Within r²SCAN+rVV10, ordered SnSe₀.₅S₀.₅ (space group Pmn2₁, no. 31) is found to have a net moment of 0.00 μB per atom.
Within HSE06, RbAs₂F₇ (space group C2, no. 5) is found to have a calculated band gap of 6.37 eV.
Within r2SCAN, NbRh₂B₂ (space group P4/mbm, no. 127) is found to have a density of 9.26 g/cm³, an energy above competing phases of 491 meV/atom, a cohesive energy of 6.06 eV/atom and a states at Fermi level of 0.58 per eV per atom.
Within HSE06, MgInCl₃ (space group Pnma, no. 62) is found to have a calculated least direct gap of 2.69 eV.